Computed values

| formula | space group | case | functional | remark | substitution energy [eV] |
|---|---|---|---|---|---|
| Pb4S3Se | R-3m | Br substituting for S (site 2 of 2), 1 in 12 | revPBE | doubtful: it includes the strain energy of another functional's geometry | 0.19 |
| MgAl₂O₄ (magnesium aluminum oxide) | Imma | Zn incorporated on the Al sublattice (ZnAl) (6-fold site), 1/8 substitution | r²SCAN | - | 6.15 |
| Zr3Ti2Si3 | P63/mcm | Nb substituting for Zr, 1 in 12 | PET-OMat-S (machine-learned potential) | - | 0.41 |
| Hf₃ZrO₈ (hafnium zirconium oxide) | Pmm2 | Y incorporated on the Hf sublattice (YHf) (site 2 of 2), 1/6 substitution | SevenNet-0 (machine-learned potential) | - | 2.07 |
| MoSSe | Cm | As incorporated on the S sublattice (AsS) (site 4 of 4), 1/8 substitution | MACE-MPA-0+D3(BJ) (machine-learned potential) | - | 1.74 |
| HfTiSi4 | F222 | Ta substituting for Hf, 1 in 6 | PBE | doubtful: it includes the strain energy of another functional's geometry | 0.08 |
| SnMg₂PCl₃ | P4/mmm | S incorporated on the P sublattice (SP), 1/4 substitution | LDA | - | -0.49 |
| CuAg₃Cl₄ (copper silver chloride) | P4̄3m | Co incorporated on the Cu sublattice (CoCu), 1/4 substitution | PET-OMat-S+D3(BJ) (machine-learned potential) | - | 0.81 |
| K2NbBiO6 | Fm-3m | Ta substituting for Nb, 1 in 4 | PBE | - | -0.54 |
| Al₂SbAs | P4̄m2 | P incorporated on the As sublattice (PAs), 1/8 substitution | PBEsol | doubtful | -0.15 |
| WMo₃Se₈ (tungsten molybdenum selenide) | Pmm2 | Ta incorporated on the Mo sublattice (TaMo) (site 1 of 3), 1/6 substitution | LDA | doubtful: it includes the strain energy of another functional's geometry | -0.25 |
| NbSn3S6Se2 | P-3m1 | I substituting for Se, 1 in 6 | PET-MAD-S 1.6 (machine-learned potential) | doubtful: it includes the strain energy of another functional's geometry | 0.11 |
| Hf₃Se₅S | - | As incorporated on the S sublattice (AsS) in a sheet, 1/4 substitution | r²SCAN | - | 2.75 |
| Co₉S₈ (cobalt sulfide) | I4/mmm | P incorporated on the S sublattice (PS) (4-fold site), 1/16 substitution | PET-OMat-S (machine-learned potential) | - | 0.32 |
| marcasite-type FeSe2 | Pnnm | Mn substituting for Fe, 1 in 8 | MACE-MPA-0+D3(BJ) (machine-learned potential) | - | 0.26 |
| NbMo₃Se₈ (niobium molybdenum selenide) | Pmm2 | Te incorporated on the Se sublattice (TeSe) (site 3 of 4), 1/16 substitution | rev-vdW-DF2 | - | 0.59 |
| Zr₂GeSiO₈ | I4̄ | Y incorporated on the Zr sublattice (YZr) (site 1 of 2), 1/4 substitution | MACE-MPA-0 (machine-learned potential) | - | 1.68 |
| Ga₂AlSb₃ (gallium aluminum antimonide) | P3m1 | Zn incorporated on the Al sublattice (ZnAl), 1/4 substitution | SCAN | doubtful: it includes the strain energy of another functional's geometry | 0.56 |
| Pb₅S₃SeTe | R3m | Al incorporated on the Pb sublattice (AlPb) (site 1 of 5), 1/20 substitution | PET-MAD-S 1.6 (machine-learned potential) | - | 0.00 |
| B20 CoSi | P2₁3 | Ni incorporated on the Co sublattice (NiCo), 1/16 substitution | PBE | doubtful | 0.13 |
| LaMn2Si2 | I4/mmm | Ga substituting for Si, 1 in 10 | PET-OMat-S (machine-learned potential) | - | 0.88 |
| β-Si₃N₄ | P6₃/m | O incorporated on the N sublattice (ON) (site 1 of 2), 1/16 substitution | r²SCAN | doubtful: it includes the strain energy of another functional's geometry | 1.58 |
| KBa4Sb3O | Fmmm | Y substituting for Ba, 1 in 16 | PBE | doubtful | 0.35 |
| CaGeSi | Cm | As incorporated on the Si sublattice (AsSi), 1/12 substitution | PET-MAD-S 1.6 (machine-learned potential) | - | -0.55 |